Simulation summary

free-standing ZrO₂ slab (parent phase: polar orthorhombic Pca21, orientation: (101), cation layers: 12), polarization along c, 1 F⁻ adsorbed on the positive surface and 1 O replaced by F on the negative surface per 37 Å² cell | r2SCAN+rVV10 (remark: not checked against measurements) | surface stress along the cell's 5.06 Å edge (positive if tensile): 0.40 N/m | surface stress perpendicular to the cell's 5.06 Å edge (positive if tensile): 4.95 N/m | magnitude of the shear surface stress along the cell's 5.06 Å edge: 0.56 N/m
free-standing Hf₀.₅Zr₀.₅O₂ slab (parent phase: polar orthorhombic Pca21, orientation: (110), cation layers: 8), peroxo species formed by adding 3 O to each surface of a 37 Å² cell, c-axis polarization, Hf and Zr occupying alternate cation planes | r2SCAN+rVV10 (remark: not checked against measurements) | surface stress along the cell's 5.06 Å edge (positive if tensile): -3.05 N/m | surface stress perpendicular to the cell's 5.06 Å edge (positive if tensile): -0.05 N/m | magnitude of the shear surface stress along the cell's 5.06 Å edge: 0.40 N/m